{"formula": "a-GaZnO (Ga:Zn = 5:1)", "case": "Ga atom (bonded to 4 O; 3.28 Å from the defect) at an O vacancy (charge 0; the missing O was bonded to 2 Ga and 1 Zn; nearest metals Ga at 1.2 Å, Ga at 1.6 Å, Zn at 2.5 Å, Ga at 3.1 Å and Ga at 3.3 Å)", "xc": "LAK on r2SCAN geometries", "remark": "such values missed their lab check; a learned potential made the glass", "⁷¹Ga QCC (C_Q) [MHz]": 17.0}
{"formula": "amorphous phase of In-Ga-Zn-O with 1:2:1 cation stoichiometry", "case": "O atom (bonded to 2 Ga and 1 Zn; 3.70 Å from the defect) at interstitial H (charge +1; as a hydroxyl; nearest metals In at 2.6 Å, Zn at 2.7 Å, In at 2.8 Å, Zn at 2.9 Å and In at 3.0 Å)", "xc": "LAK on r2SCAN geometries", "remark": "such values missed their lab check; a learned potential made the glass", "C_Q(¹⁷O) [MHz]": 4.47}
{"formula": "amorphous Ga-Zn oxide (Ga:Zn = 1:2)", "case": "O atom (bonded to 2 Ga and 1 Zn at 1.87 to 2.04 Å), defect-free, quenched sample 3", "xc": "HSE06 on r2SCAN geometries", "remark": "such values missed their lab check; a learned potential made the glass", "C_Q(¹⁷O) [MHz]": 4.68}
{"formula": "HfZrO4", "sg": "Pc", "case": "N on O's site next to Ta on Hf's site, polar orthorhombic phase, Hf and Zr in alternate (001) planes, charge -1, spin 1/2, on the O site with 2 Hf and 2 Zr at a mean 2.19 Å, about C1 symmetry, nucleus: Zr with 6 O at 2.07 to 2.28 Å and 1 N at 2.09 Å, 3.42 Å from the atom with the most spin", "xc": "PBEsol on HSE06 geometries", "remark": "not checked against measurements", "⁹¹Zr quadrupole coupling constant C_Q [MHz]": 27.9}
{"formula": "clean monoclinic ZrO₂(001)", "case": "ordered monolayer of the carboxylic acid C11H5F17O2 (R-COOH → RCOO* + H*, R = 1H,1H,2H,2H-perfluorodecyl, H* on a surface anion), 2.48 molecules per nm², 2 per cell", "xc": "rev-vdW-DF2", "remark": "not checked against measurements; the surface may rebuild to a lower form; includes a rearrangement of the surface", "energy change per molecule on reaction of the gas with the uncoated surface (negative if energy is released) [eV]": -3.10, "SAM formation energy per area vs the unfunctionalized surface and gas-phase precursor (favorable when negative) [eV/nm²]": -7.7}
{"formula": "amorphous phase of In-Ga-Zn-O with 1:1:2 cation stoichiometry", "case": "O atom (bonded to 1 Ga and 2 Zn; 3.97 Å from the defect) at interstitial H (charge -1; as a hydroxyl; nearest metals Zn at 2.4 Å, Zn at 2.5 Å, Zn at 2.5 Å, Ga at 2.5 Å and Zn at 2.9 Å)", "xc": "DFT (r2SCAN)", "remark": "not checked against measurements; a learned potential made the glass; it may ionize in a larger cell; metals trap two of the electrons, and in HSE06 such forms are almost never as stable as charge +1; without the cell's charged background, about 0.2 eV higher per unit of positive charge; with the core hole its sign may differ", "initial-state oxygen 1s core-electron binding energy minus its mean value in the film without defects [eV]": -0.54, "O 1s binding energy shift in the initial-state approximation, relative to the same atom without the defect [eV]": 0.18}
{"formula": "a 6-atom Mg cluster on bare Si(100), with buckled dimers (p(2×2))", "case": "lowest form found, unreacted with the surface", "xc": "r2SCAN+rVV10", "remark": "this method missed its lab check; may include a change of the surface itself", "cluster binding energy per atom vs. separated adatoms on the surface (positive = bound) [eV]": -0.06}
{"formula": "clean Si(001)-(2×1) whose top two atomic layers are Ge", "case": "neutral S atom on Si's site, 2.36 nm² cell", "xc": "rev-vdW-DF2//r2SCAN+rVV10", "remark": "r2SCAN+rVV10 missed its lab check; includes a rearrangement of the surface; may include the trapping of the dopant's carrier; the dopant has lost some of that site's bonds", "E_seg(9→6), negative = favourable [eV]": 0.00}
{"formula": "surface reaction CC(O)CHC(CF₂)O* → CCCHC(CF₂)O* + O* over θ-CuAl₂(101) (Al/Cu termination)", "xc": "optB88-vdW//rev-vdW-DF2", "remark": "not checked against measurements", "energy of reaction with all species adsorbed separately [eV]": -1.24}
{"formula": "P on Si's site with added H near the interface of HfO2/SiO2 on Si(001)", "case": "2.1 Å into the Si from interface 1, the upper (001) face of Si against SiO2", "xc": "DFT (r2SCAN)", "remark": "one site in one model; includes a wider rearrangement of the stack; not checked against measurements", "dissociation energy for release of a free H atom, defect charge q = +1 in both initial and final states [eV]": 0.88, "dissociation energy for release of a free H atom, defect charge q = 0 in both initial and final states [eV]": 3.07, "dissociation energy to release a free H atom with the Fermi level at the VBM of Si (positive if bound) [eV]": 2.64, "dissociation energy to release a free H atom with the Fermi level at midgap of Si (positive if bound) [eV]": 3.02, "E_b vs. free H atom (E_F = E_C of Si, positive if bound) [eV]": 3.07}
{"formula": "α-gallium(III) oxide", "case": "Ce_Ga center", "xc": "DFT (r2SCAN)", "remark": "this charge state isn't settled", "nearest-neighbour Ce–O distance, charge state 0 [Å]": 2.15, "Ce off-site displacement, q = 0 [Å]": 0.38}
{"formula": "a-GaZnO (Ga:Zn = 1:5)", "case": "O atom (bonded to 4 Zn; 3.22 Å from the defect) at an O vacancy holding one H (charge +1; as H on metal; the missing O was bonded to 1 Ga and 3 Zn; nearest metals Ga at 1.8 Å, Zn at 2.0 Å, Zn at 2.5 Å, Zn at 2.7 Å and Ga at 3.2 Å)", "xc": "HSE06 on r2SCAN geometries", "remark": "such values missed their lab check; a learned potential made the glass", "C_Q(¹⁷O) [MHz]": -2.63}
{"formula": "γ-polytype InSe (R3m) where Cl occupies 6.25% of the Se sites, dopant density 1.1 × 10²¹ cm⁻³", "case": "bulk layered crystal, periodic array of neutral dopants, site beside 3 In (in its layer's upper half, along z), at the undoped r2SCAN+rVV10 lattice, no spin-orbit coupling", "xc": "r2SCAN on r2SCAN+rVV10 geometries", "remark": "the same calculation in HSE06 missed its lab check; the band is ill-defined at some k-points; the sampled k-points may miss some valleys", "optical effective mass of the conduction electrons [m_0]": 0.425, "unscreened plasma energy ħω_p [eV]": 1.86}
{"formula": "a free-standing (111) film of 5 cation layers cut from cubic (Fm-3m) HfO2", "case": "with 4 H2O taken up on each face per 44 Å² cell", "xc": "one-shot HSE06 on r2SCAN+rVV10 orbitals and geometries", "remark": "not checked against measurements; the film left that phase as it relaxed, and what it became depends on the search; sensitive to the arrangement of H; the k-mesh can miss a band edge", "mean ionization potential (IP) of the top and bottom surfaces [eV]": 6.60, "electron affinity χ (two-surface average) [eV]": 0.96}
{"formula": "hexagonal Zr (zirconium)", "sg": "P6₃/mmc, hexagonal", "case": "Y impurity", "xc": "PBEsol on r2SCAN geometries", "remark": "the same calculation in r2SCAN missed its lab check on differences between solutes", "equilibrium activation energy for diffusion by the vacancy mechanism, relative to its most stable site [eV]": 2.62}
{"formula": "substitutional zirconium on an molybdenum site in a-MoN", "case": "mean over sites", "xc": "RPBE on r2SCAN geometries", "remark": "not checked against measurements; a learned potential made the glass; the glass settled further at some sites; sites were chosen for an easy hop of the host's atom", "E_m into a neighbouring V_Mo [eV]": 0.66}
{"formula": "step MoCl₄* + H* → MoCl₃* + HCl* on Mo(321) with a preadsorbed H coverage of 10.8 nm⁻²", "case": "1.11 nm² cell", "xc": "harmonic transition-state theory on rev-vdW-DF2", "remark": "this method missed its lab check on clean surfaces' barriers; an adsorbed state may be short-lived; it may split as it lands; the layer rearranges into a higher form than its reference, and a lower one may exist; only an estimate, as no saddle converged; may be too fast, as any rise to the separated fragments isn't counted", "log10 of the forward rate constant in s⁻¹ at 200 °C, per site at unit coverages": -7.8, "log10 of the forward rate constant in s⁻¹ at 300 °C, per site at unit coverages": -3.9, "log10 of the forward rate constant in s⁻¹ at 400 °C, per site at unit coverages": -1.2}
{"formula": "SiO₂-covered GaN(1-100)", "case": "N vacancy (charge -1; 3.4 Å into the GaN from the interface; nearest its centre are Ga at 1.8 Å, Ga at 1.9 Å and Ga at 1.9 Å) in a stack", "xc": "PBEsol on HSE06 geometries", "remark": "atoms' shifts narrowly missed their lab check; one small model of the interface", "change in N 1s binding energy on introducing the defect (initial-state model, 3-atom average for the lower-valued of 2 kinds of site 3.3 Å from the defect centre) [eV]": -0.67, "mean initial-state N 1s core-electron binding energy shift (ΔCEBE) induced by the defect on 2 atoms lying 3.3 Å from its centre, the higher in value of 2 classes at that radius [eV]": -0.55, "initial-state contribution to the defect-induced N 1s binding-energy shift ΔE_B, averaged over 2 atoms at a distance of 3.4 Å from the defect center [eV]": -0.60}
{"formula": "Cr(CO)₄⁺ + H₂O + 2e⁻ channel in electron ionization of gas-phase Cr(CO)₄(OH₂)", "xc": "ωB97M-V//ωB97X-D3(BJ)", "remark": "not checked against measurements; far from the other functionals; a ground state's spin is unsure", "thermodynamic threshold energy at 0 K [eV]": 7.23}
{"formula": "2H-MoSe2 (P63/mmc) with Br on 2.08% of the Se sites (6.7×10²⁰ cm⁻³)", "case": "bulk layered crystal, periodic array of neutral dopants, at the undoped r2SCAN+rVV10 lattice, no spin-orbit coupling", "xc": "r2SCAN on r2SCAN+rVV10 geometries", "remark": "the same calculation in HSE06 missed its lab check; the sampled k-points may miss some valleys", "m*_opt (undoped host + jellium, same electron concentration) [m_0]": 0.673, "unscreened plasma frequency of the undoped host with the same number of electrons in a jellium background [eV]": 1.17}
{"formula": "cubic AuAl₂ (purple gold)", "sg": "Fm-3m, cubic", "case": "freestanding 0.8-nm-thick (100)-oriented thin film, 5 atomic layers, both faces Al-terminated", "xc": "PBEsol on rescaled r2SCAN geometries", "remark": "this method missed its lab check on elements' work functions", "Φ [eV]": 4.30}
{"formula": "gaseous Zn(tBu)", "case": "name: (tert-butyl)zinc", "xc": "binary-encounter-Bethe (BEB) theory on G0W0 levels//ωB97X-D3(BJ)", "remark": "not checked against measurements", "electron-impact ionisation rate coefficient for Maxwellian electrons at kT = 2 eV [m³/s]": 9.1e-16, "electron-impact ionisation rate coefficient for Maxwellian electrons at kT = 3 eV [m³/s]": 5e-15, "electron-impact ionisation rate coefficient for Maxwellian electrons at kT = 5 eV [m³/s]": 2.5e-14, "electron-impact ionisation rate coefficient for Maxwellian electrons at kT = 10 eV [m³/s]": 1.2e-13}
{"formula": "gas-phase proton-transfer reaction AlH(CH₃)(NH₂) + NH₃ → AlH(NH₂)₂ + CH₄", "xc": "ωB97M-V//ωB97X-D3(BJ)", "Eckart transmission coefficient for the highest-energy transition state at 100 °C": 5.2, "Eckart transmission coefficient for the highest-energy transition state at 200 °C": 2.6, "Eckart transmission coefficient for the highest-energy transition state at 300 °C": 1.9, "Eckart transmission coefficient for the highest-energy transition state at 400 °C": 1.6}
{"formula": "AlN(0001), with NH2 on three in four of the top Al atoms and NH3 on the rest", "case": "one impact of a neutral 25 eV Ar atom, incident along the normal, on a line that passes 0.88 Å from H 0.5 Å above the top and 0.77 Å from H 0.3 Å above the top, slab at 0 K, depths below the host's highest atom, negative above it", "xc": "r2SCAN molecular dynamics", "remark": "the total energy wasn't well conserved; one trajectory, not a mean", "potential energy gain after 110.2 fs [eV]": 12.52, "potential energy gain after 138.3 fs [eV]": 8.51, "potential energy gain after 159.3 fs [eV]": 9.40, "potential energy gain after 177.6 fs [eV]": 11.24, "potential energy gain after 195.2 fs [eV]": 9.72, "potential energy gain after 235.8 fs [eV]": 7.74}